Computed values

compound, system, functional, remark, result
"Mo(110)-(2×1)-O (θ = 1/2, 3-fold hollow sites)", "C atom (in C5MoO5; bonded to O and Mo, and to 3 Mo of the surface) of reacted Mo(CO)6 (split into C5MoO5 (on Mo and O) and CO (on Mo)), adsorbed at an areal density of 0.89/nm²", r²SCAN on r²SCAN+rVV10 geometries, other products may be lower, "Bader charge of C (ground state) 0.17 e; Bader charge of C (with the core hole, counting its charge) -0.48 e; adsorbate's gain of Bader electrons with the core hole (which overstates the charge transfer) 1.12"
α-cristobalite SiO2(101) with 4.9 single silanols per nm², "N atom (in C6H18HfN3OZn; bonded to 2 C, Zn and Hf) of the adsorbed product of the step Zn-O-H* + Hf(NMe2)4 → Zn-O-Hf(NMe2)3* + HNMe2 (earlier: ZnMe2 binds at O-H and loses Me as CH4, then H2O replaces the grafted group's Me with OH, releasing CH4), coverage 0.61 per nm²", PBEsol ΔSCF on r²SCAN+rVV10 geometries, "its lab check passed, but had no case like this; the product may have lower forms", "core-level N 1s binding energy (from the vacuum level of the adsorbate-free surface, calibrated to one measured line) 404.46 eV"
initially clean Si(100)-p(2×2) with buckled dimers after adsorption of 6.8 HBr molecules per nm², "reaction HBr(g) → HBr(surface, split or whole), 1.18 nm² slab cell", RPBE//r²SCAN+rVV10, "r2SCAN+rVV10 missed its lab check on metals; a rebuilt layer, which a real surface needn't reach", mean reaction energy (from zero up to this coverage) -1.30 eV; mean reaction energy (from 5.1 per nm² up to this coverage) -0.18 eV
InGaZnO4 (amorphous), "In atom (bonded to 4 O; to 5 O without the defect; 2.80 Å from the defect) at an O vacancy holding one H (charge +1; as H on metal; the missing O was bonded to 2 In, 1 Ga and 1 Zn; nearest metals Ga at 1.7 Å, In at 2.4 Å, Zn at 2.6 Å, In at 2.8 Å and Zn at 3.2 Å)", r2SCAN, "not checked against measurements; a learned potential made the glass; without the cell's charged background, about 0.2 eV higher per unit of positive charge; with the core hole its sign may differ", initial-state In 1s binding-energy shift (relative to its element's mean in the defect-free film) -0.21 eV; initial-state In 1s binding-energy shift (relative to the same atom without the defect) 0.03 eV
AlH(PH3)⁺ + H dissociation pathway of isolated AlH2(PH3)⁺, -, ωB97M-V//ωB97X-D3(BJ), not checked against measurements, dissociation energy at 0 K 3.47 eV
single Ir adatom at a B-type step on Ir(111) with Ge in every other edge site, -, RPBE, "the same calculation in r2SCAN+rVV10 missed its lab check on metal adatoms; the adatom is metastable, as it's lower once it enters or rearranges the surface; the added element's arrangement is assumed", "adsorption energy at the step's foot, from the free atom (negative if bound) -5.567 eV"
SiO2 on the polar planes of GaN, N atom (bonded to 4 Ga at 1.89 to 2.05 Å; 4.7 Å from the defect's centre; 1.2 Å into the GaN from the interface at the N face (000-1) of GaN) at an N vacancy (charge +3; 5.9 Å into the GaN from the interface at the N face (000-1) of GaN) in a stack, HSE06 ΔSCF, atoms' shifts narrowly missed their lab check; one small model of the interface; not converged with the cell's size, core-level N 1s binding-energy shift (relative to the same atom without the defect) 0.54 eV
"pair of bare Mo(110) and, as its reference, amorphous Ta2O5 with 4.7 OH/nm²", "initial uptake of Mo(CO)6 with no inhibitor, precursor supplied at 10 Pa", transition-state theory on optB88-vdW//r²SCAN+rVV10 (no better than guessing on published processes), "r2SCAN+rVV10 missed its lab check on sticking probabilities; first steps on ideal surfaces, not a film's selectivity; one patch of a glass that a learned potential made; the slab has a lower form; this approach missed its lab check on selectivity; uptake on Mo(110) may be too high", log10 of the uptake rate on Mo(110) over that on Ta2O5 (150 °C) 9.4; log10 of the uptake rate on Mo(110) over that on Ta2O5 (250 °C) 8.5; log10 of the uptake rate on Mo(110) over that on Ta2O5 (350 °C) 7.8